Simulation summary

According to BEEF-vdW, on RPBE's structures, the (111) surface of Au2As3 [C2/m] (slab: large) has a ΔE_COOH* (BEEF-vdW) of -0.55 eV, a ΔE_HCOO* (BEEF-vdW) of -0.64 eV and a ΔE(*COOH) − ΔE(*HCOO) from DFT with BEEF-vdW of 0.09 eV.